First-principles data

With r²SCAN+rVV10, we obtain for Ca2LaBi5 in I4/mmm an absolute value of eQV_zz/h at the lanthanum nucleus of 7.50 MHz and a highest La NQR frequency of 1.61 MHz.
With r²SCAN, we obtain for AuNbS2 in P6_3/mmc an absolute value of eQV_zz/h at the sulfur nucleus of 9.03 MHz and a highest S NQR frequency of 4.52 MHz.
Calculations on InZrSe2 in C2/m with r²SCAN+rVV10 yield an absolute value of eQV_zz/h at the zirconium nucleus of 13.7 MHz, a highest Zr NQR frequency of 3.96 MHz, a principal EFG component Vzz at the Se site of 5.22 ×10²¹ V/m² and an EFG asymmetry parameter η at the Se site of 0.27.
With r²SCAN, we obtain for LaYMgZn in P4mm an absolute value of eQV_zz/h at the zinc nucleus of 2.15 MHz and a highest Zn NQR frequency of 0.645 MHz.
With r²SCAN, we obtain for Bi2MgPtO6 in P2_1/c an absolute value of eQV_zz/h at the magnesium nucleus of 3.24 MHz and a highest Mg NQR frequency of 0.870 MHz.
Calculations on CuAlI2Cl2 in C2 with r²SCAN+rVV10 yield an absolute value of eQV_zz/h at the aluminum nucleus of 1.85 MHz, a highest Al NQR frequency of 0.556 MHz, a principal EFG component Vzz at the I site of 39.5 ×10²¹ V/m², an EFG asymmetry parameter η at the I site of 0.78, an absolute value of eQV_zz/h at the iodine nucleus of 657 MHz and a highest I NQR frequency of 180 MHz.
Calculations on Ba8SbAs3Br4 in R-3m with r²SCAN+rVV10 yield an absolute value of eQV_zz/h at the arsenic nucleus of 24.6 MHz and a highest As NQR frequency of 12.5 MHz.
With r²SCAN, we obtain for Ca2Mg2Cu in Ibam an absolute value of eQV_zz/h at the magnesium nucleus of 2.81 MHz, a highest Mg NQR frequency of 0.835 MHz, a principal EFG component Vzz at the Cu site of 3.07 ×10²¹ V/m², an EFG asymmetry parameter η at the Cu site of 0.48, an absolute value of eQV_zz/h at the copper nucleus of 16.3 MHz and a highest Cu NQR frequency of 8.47 MHz.